Formula, Space group, System, Method, "Nearest-neighbour Gd–As distance, charge state 0 [Å]", Displacement of Gd from the lattice site in charge state 0 [Å]
ordered AlSb₀.₅As₀.₅, #115, "Gd atom occupying an Al lattice site (GdAl), ordered alloy", HSE06 hybrid DFT, 2.78, 0.28